Calculated properties

In2Sn2O7 in No. 227
functional: r2SCAN
electric field gradient (EFG) Vzz at indium nuclei: -8.44 ×10²¹ V/m²
(Vxx − Vyy)/Vzz at the In site: 0.00
abs(CQ) for In: 157 MHz
highest In NQR frequency: 26.2 MHz
electric field gradient (EFG) Vzz at tin nuclei: 11.1 ×10²¹ V/m²
(Vxx − Vyy)/Vzz at the Sn site: 0.00

Rh2MnIn in No. 123
functional: r2SCAN
electric field gradient (EFG) Vzz at rhodium nuclei: 1.18 ×10²¹ V/m²
(Vxx − Vyy)/Vzz at the Rh site: 0.57
electric field gradient (EFG) Vzz at manganese nuclei: -0.88 ×10²¹ V/m²
(Vxx − Vyy)/Vzz at the Mn site: 0.00
abs(CQ) for Mn: 7.02 MHz
highest Mn NQR frequency: 2.11 MHz